DFT results

rhombohedral CuGeO3 [R-3], at a temperature of 600 K; r2SCAN meta-GGA; wavenumber below which vibrational modes carry 50% of the heat current: 46 cm^-1; wavenumber below which vibrational modes carry 90% of the heat current: 208 cm^-1
FeIn(BO3)2 [R-3], at 300 K; r2SCAN+U; wavenumber below which vibrational modes carry 50% of the heat current: 82 cm^-1; wavenumber below which vibrational modes carry 90% of the heat current: 217 cm^-1
monoclinic Fe(SeO4)F [C2/c], at a temperature of 300 K; r2SCAN+U; wavenumber below which vibrational modes carry 50% of the heat current: 63 cm^-1; wavenumber below which vibrational modes carry 90% of the heat current: 282 cm^-1
SrW2O6 [C2/m], at 600 K; r2SCAN+U; wavenumber below which vibrational modes carry 50% of the heat current: 55 cm^-1; wavenumber below which vibrational modes carry 90% of the heat current: 270 cm^-1
trigonal Ba3Ge6O9N4 [P3], at a temperature of 300 K; r2SCAN meta-GGA; wavenumber below which vibrational modes carry 50% of the heat current: 38 cm^-1; wavenumber below which vibrational modes carry 90% of the heat current: 149 cm^-1
cubic Fe2TiSi [Fm-3m], at a temperature of 600 K; r2SCAN meta-GGA; wavenumber below which vibrational modes carry 50% of the heat current: 214 cm^-1; wavenumber below which vibrational modes carry 90% of the heat current: 309 cm^-1
GaIrS3 [P21/m], at 300 K; r2SCAN+rVV10; wavenumber below which vibrational modes carry 50% of the heat current: 53 cm^-1; wavenumber below which vibrational modes carry 90% of the heat current: 123 cm^-1
tetragonal ScGeMoO6 [P4_2nm], at a temperature of 600 K; r2SCAN+U; wavenumber below which vibrational modes carry 50% of the heat current: 92 cm^-1; wavenumber below which vibrational modes carry 90% of the heat current: 261 cm^-1
Cu2CdGeSe3S [Cm], at 300 K; r2SCAN meta-GGA; wavenumber below which vibrational modes carry 50% of the heat current: 27 cm^-1; wavenumber below which vibrational modes carry 90% of the heat current: 58 cm^-1
trigonal MgZn4Te5 [P3m1], at a temperature of 300 K; r2SCAN+rVV10; wavenumber below which vibrational modes carry 50% of the heat current: 33 cm^-1; wavenumber below which vibrational modes carry 90% of the heat current: 74 cm^-1
GdNiBi [F-43m], at 300 K; r2SCAN meta-GGA; wavenumber below which vibrational modes carry 50% of the heat current: 68 cm^-1; wavenumber below which vibrational modes carry 90% of the heat current: 115 cm^-1
tetragonal Zr3Pd4Bi2Sb2 [I-42m], at a temperature of 600 K; r2SCAN meta-GGA; wavenumber below which vibrational modes carry 50% of the heat current: 36 cm^-1; wavenumber below which vibrational modes carry 90% of the heat current: 80 cm^-1